Compound  Space group  System  Functional  Remark  Result
Ga4 In2 Se1 Te5  Cm  nanosheet, 1-layer-thick film  rVV10  -  cleavage energy 0.33 J/m^2
Cd1 Ga4 O7  C2/c  Ni replacing Ga (site 2 of 2), substituted fraction x = 1/8  r²SCAN+rVV10  -  substitution energy E_sub 3.56 eV
As1 Bi2 P3 Sb2  Cm  -  MACE-MPA-0 (machine-learned potential)  -  K0 37 GPa
BaAg2InSe4  I-42m  neutral Se vacancy, 32-atom cell  mBEEF  -  electronic density of states near the Fermi level (within about 0.4 eV) 0.201 states/eV per atom
Cr1 Mg3 N4  Pmn21  -  GGA-PBEsol  -  enthalpy of formation -0.79 eV atom⁻¹
Al6 Ru1 Si2(10-10) slab  P-62m  slab thickness = 11.7 Å  WC  doubtful: it includes the strain energy of another functional's geometry  surface energy 1.06 J/m^2
Mg1 Sn1 Zr1  P4/nmm  -  MACE-MPA-0 (machine-learned potential)  -  lowest q = 0 optical phonon frequency ν_opt (minus sign if imaginary) 54.81 1/cm
Al3 Fe2 Ru1  P4/mmm  -  GGA-PBEsol  without LO-TO splitting  highest-frequency Γ mode without LO–TO splitting 347 1/cm
Pd2 W1(100) slab  Immm  slab thickness = 5.5 Å  HSE  -  electron work function 4.76 eV
Be2 S1 Te3 Zn2  Cm  -  LDA  doubtful: it includes the strain energy of another functional's geometry  enthalpy of formation -0.44 eV atom⁻¹
Ag4 Cu1 In1(010) slab  Amm2  slab thickness = 4.4 Å  PET-MAD-S 1.6 (machine-learned potential)  -  surface energy 0.97 J/m^2
tolbachite (cupric chloride)  C2/m  -  rev-vdW-DF2  -  net magnetic moment μ 0.31 μ_B/atom
Mo4 Nb1 Ta3  Im-3m  -  GGA-PBEsol  -  electronic density of states near the Fermi level (within about 0.4 eV) 0.726 states/eV per atom; elastic constant C12 157.8 GPa; elastic constant C44 76.18 GPa; highest zone-center phonon frequency of the computed cell 251.2 1/cm; ΔH_mix relative to Ta3Mo5 (Im-3m) and Ta3Nb5 (Im-3m) -45.91 meV atom⁻¹
As1 Cu2 Ni1 S4  I-42m  Mg replacing Ni, substituted fraction x = 1/4  GGA-PBEsol  -  unit-cell parameter a 5.278 angstrom; c-axis length 10.29 angstrom; mean dopant–neighbour distance over the 4 closest atoms 2.442 angstrom; relative change in volume per atom 2.840 %
TaNi4Al5  P4/mmm  (101) surface, 11.2 Å film  GGA-PBEsol  -  surface energy 2.47 J/m^2
Ag1 Ca3 Pd2(110) slab  P4/mmm  slab thickness = 7.5 Å  r²SCAN  doubtful  electronic density of states near the Fermi level (within about 0.2 eV) 0.335 states/eV per atom
CSi7  P-4m2  P substituting for Si (site 2 of 4), 1 in 28  PET-OMat-S (machine-learned potential)  -  substitution energy E_sub 0.51 eV
In2 Ni1(010) slab  Fddd  slab thickness = 4.7 Å  r²SCAN  -  electronic density of states near the Fermi level (within about 0.2 eV) 0.666 states/eV per atom
Al1 As3 Ga4 N2(11-20) slab  R3m  slab thickness = 7.3 Å  HISS  -  ionization energy 5.68 eV
Br5 Cs2 F1 Re1(100) slab  I4mm  slab thickness = 14.9 Å  HSE  not the ground state  ionization energy 6.59 eV
Y1 Zr3(10-10) slab  P63/mmc  slab thickness = 11.4 Å  GGA-PBEsol  -  surface energy 1.41 J/m^2
β-Zn2V2O7  C2/m  Co substituting for V, 16.7% Co  PBEsol+DMFT  -  highest long-lived on-site d-electron moment in the paramagnetic (PM) phase 0.184 Bohr magnetons; maximum instantaneous local moment of a d shell 1.452 Bohr magnetons
In2 Se1 Sn1(110) slab  I-42d  slab thickness = 9.0 Å  TASK  -  electron affinity χ 3.29 eV
Ag1 Bi1 La2  P4/mmm  neutral La self-interstitial, 32-atom host supercell  r²SCAN  -  maximum host-atom displacement Δr_max 1.500 angstrom